DFT results

Formula; Space group; Functional; Remark; Result
W4MoAl; P4/mmm; r2SCAN+rVV10; -; DOS within ~0.2 eV of E_F 0.907 states/eV per atom
Co2Ni2GeTi; P4mm; AM05; -; DOS within ~0.2 eV of E_F 1.090 states/eV per atom
WMoVC3; P-6; LDA; -; DOS within ~0.2 eV of E_F 0.488 states/eV per atom
GdTi2Mn3; P4/mmm; LDA; not the ground state; "DOS within ~0.2 eV of E_F 1.086 states/eV per atom; degree of spin polarisation around E_F -47.53 %; highest spin magnetic moment among all atomic sites 6.912 Bohr magnetons"